First-principles data

## BeAlSiO4(OH) (space group P21/c)
r²SCAN results
elastic constant C33: 326 GPa
elastic constant C44: 109 GPa
elastic constant C66: 82.7 GPa